Simulation summary

With the Bethe-Salpeter equation (on r²SCAN's bands), we obtain for niobium dioxide bromide (NbO₂Br) in P2₁/m a Bethe-Salpeter binding energy Eb of the first singlet exciton of 0.315 eV.